{"formula": "Sr2CaAg3", "sg": "P-3m1", "xc": "r2SCAN meta-GGA", "formation energy [eV per atom]": -0.24}
{"formula": "Ba3Sr", "sg": "Cmcm", "xc": "GGA-PBEsol", "volume [Å³ per atom]": 56.3}
{"formula": "In4GaP4Sb", "sg": "Imm2", "case": "(010) surface, 4.2 Å film", "xc": "GGA-PBEsol", "ionization potential [eV]": 4.61}
{"formula": "PtCo3Rh2Al6", "sg": "Amm2", "xc": "PET-OMat-S (machine-learned potential)", "bulk modulus [GPa]": 176}
{"formula": "Co2AsTe2", "sg": "P63/mmc", "xc": "rVV10", "remark": "without LO-TO splitting", "highest zone-center phonon frequency [cm⁻¹]": 266}
{"formula": "MgAg2GeO4", "sg": "I-4", "case": "Ga_Mg, 1 in 4", "xc": "MACE-MPA-0 (machine-learned potential)", "substitution energy [eV]": 1.38}
{"formula": "In3Ga3P2As4", "sg": "P1", "case": "neutral Va_As (site 3 of 4), 24-atom cell, from the pure elements", "xc": "HSE06 hybrid DFT", "remark": "doubtful: it includes the strain energy of another functional's geometry", "formation energy [eV]": 2.53}
{"formula": "AlGaTe2", "sg": "Cm", "xc": "HSE06+D3(BJ)", "volume [Å³ per atom]": 29.1}
{"formula": "MgNbGa2", "sg": "P4/mmm", "case": "Al_Mg, 1 in 8", "xc": "PET-OMat-S (machine-learned potential)", "substitution energy [eV]": -0.04}
{"formula": "Zr5S2Se8", "sg": "C2/m", "case": "neutral Se vacancy (site 4 of 4), 30-atom cell", "xc": "r2SCAN+D3(BJ)-ATM", "remark": "doubtful: the moment doesn't fit the electron count, so bands are partly filled on this k-mesh", "net spin moment of the cell [μB]": 1.108, "largest spin moment on one atom [μB]": 0.289}
{"formula": "TiV5(100) slab", "sg": "Cmmm", "case": "6.4 Å film", "xc": "HSEsol", "remark": "doubtful: it includes the strain energy of another functional's geometry", "surface energy [J/m²]": 2.65}
{"formula": "VGe", "sg": "P213", "xc": "GGA-PBEsol", "formation energy [eV per atom]": -0.33}
{"formula": "NpPd3(0001) slab", "sg": "P63/mmc", "case": "7.1 Å film", "xc": "r2SCAN+SOC", "density of states within about 0.2 eV of the Fermi level [states/eV per atom]": 0.741, "largest spin moment on one atom [μB]": 3.719, "largest orbital moment on one atom, in size [μB]": 1.571}
{"formula": "Ba6GaSb2", "sg": "P31m", "case": "neutral Ga_Sb, 27-atom cell, from the pure elements", "xc": "GGA-PBEsol", "formation energy [eV]": 1.76}
{"formula": "Sr2Rh4Sn3Bi", "sg": "P-4m2", "case": "neutral Va_Rh (site 1 of 3), 30-atom cell", "xc": "r2SCAN meta-GGA", "mean outward shift of the defect site's first shell of neighbours [Å]": -0.153, "largest shift of a host atom [Å]": 0.173}
{"formula": "Ti6ZnTe2(10-10) slab", "sg": "P-62m", "case": "6.1 Å film", "xc": "HSE06 hybrid DFT", "remark": "doubtful", "work function [eV]": 3.48}